[r²SCAN] Fe1 Sb1 V1 (F-43m, cubic) (remark: without LO-TO splitting): top optical phonon = 248 cm⁻¹
[r2SCAN+rVV10] Sr2ZnSbP (P21/m) (remark: without LO-TO splitting): top optical phonon = 373 cm⁻¹
[r²SCAN] Bi1 Hf1 O6 Sb1 (P-31c, trigonal) (remark: without LO-TO splitting): top optical phonon = 655 cm⁻¹
[r²SCAN] O4 S3 Y4 (Amm2, orthorhombic) (remark: without LO-TO splitting): top optical phonon = 564 cm⁻¹
[r²SCAN] GeSi3O8 (P3221) (remark: without LO-TO splitting): top optical phonon = 1170 cm⁻¹
[r²SCAN] MgCdSi2P4 (I-4) (remark: without LO-TO splitting): top optical phonon = 480 cm⁻¹
[r²SCAN] TiTa(PO4)3 (R3c) (remark: without LO-TO splitting): top optical phonon = 1279 cm⁻¹
[r2SCAN+rVV10] Ag2 Ca1 Si1 Te4 (I-42m, tetragonal) (remark: has imaginary modes; without LO-TO splitting): top optical phonon = 348 cm⁻¹
[r2SCAN+rVV10] CrO3 (C2/c) (remark: without LO-TO splitting): top optical phonon = 1097 cm⁻¹
[r2SCAN+U] Cr1 O6 Sr2 V1 (Fm-3m, cubic) (remark: without LO-TO splitting): top optical phonon = 788 cm⁻¹
[r2SCAN+U] Mn1 O6 Sc2 Ti1 (P2₁/c, monoclinic) (remark: has imaginary modes; without LO-TO splitting): top optical phonon = 698 cm⁻¹
[r²SCAN] Co3 Cu1 S8 Sn2 (Imm2, orthorhombic) (remark: without LO-TO splitting): top optical phonon = 398 cm⁻¹
[r2SCAN+rVV10] Ag2HgSnTe2Se2 (C2) (remark: without LO-TO splitting): top optical phonon = 225 cm⁻¹
[r²SCAN] As1 Cu2 P3 Si2 (C2, monoclinic) (remark: without LO-TO splitting): top optical phonon = 463 cm⁻¹
[r²SCAN] Ca2 Mg1 O6 Te1 (C2/m, monoclinic) (remark: without LO-TO splitting): top optical phonon = 765 cm⁻¹
[r²SCAN] S1 Se1 Zn2 (P3m1, trigonal) (remark: without LO-TO splitting): top optical phonon = 302 cm⁻¹
[r²SCAN] CrB-type tantalum monoboride (remark: without LO-TO splitting): top optical phonon = 602 cm⁻¹
[r2SCAN+U] Fe1 Li4 O6 Pb1 (C2, monoclinic) (remark: has imaginary modes; without LO-TO splitting): top optical phonon = 598 cm⁻¹
[r2SCAN+rVV10] tantalum oxytrifluoride (Cmcm, orthorhombic) (remark: without LO-TO splitting): top optical phonon = 993 cm⁻¹
[r2SCAN+rVV10] RbLiBr2 (Cmcm) (remark: has imaginary modes; without LO-TO splitting): top optical phonon = 360 cm⁻¹
[r²SCAN] Ag1 O7 Sc1 V2 (C2, monoclinic) (remark: without LO-TO splitting): top optical phonon = 927 cm⁻¹
[r²SCAN] Ag2 F5 Zn1 (Cc, monoclinic) (remark: has imaginary modes; without LO-TO splitting): top optical phonon = 506 cm⁻¹
[r²SCAN] C3 N1 Ti4 (R-3m, rhombohedral) (remark: without LO-TO splitting): top optical phonon = 738 cm⁻¹
[r2SCAN+rVV10] Ag1 In1 Se4 Sn1 (Imma, orthorhombic) (remark: without LO-TO splitting): top optical phonon = 227 cm⁻¹
[r2SCAN+rVV10] MnSb2Se4 (C2/m) (remark: without LO-TO splitting): top optical phonon = 224 cm⁻¹
[r²SCAN] Bi1 Ca1 F5 (P2₁/c, monoclinic) (remark: has imaginary modes; without LO-TO splitting): top optical phonon = 479 cm⁻¹
[r²SCAN] Mg1 N2 Zr1 (R-3m, rhombohedral) (remark: without LO-TO splitting): top optical phonon = 642 cm⁻¹
[r2SCAN+U] Br1 Fe1 O2 (P2/c, monoclinic) (remark: has imaginary modes; without LO-TO splitting): top optical phonon = 566 cm⁻¹
[r²SCAN] Ca1 Cu1 Mg30 O32 (P4/mmm, tetragonal) (remark: without LO-TO splitting): top optical phonon = 647 cm⁻¹
[r²SCAN] Ga2 O6 Te1 Zn1 (C2/c, monoclinic) (remark: without LO-TO splitting): top optical phonon = 779 cm⁻¹
[r2SCAN+rVV10] AuAsSe (Pca21) (remark: without LO-TO splitting): top optical phonon = 257 cm⁻¹
[r2SCAN+rVV10] sodium tetraamidogallate (P2₁/c, monoclinic) (remark: has imaginary modes; without LO-TO splitting): top optical phonon = 3555 cm⁻¹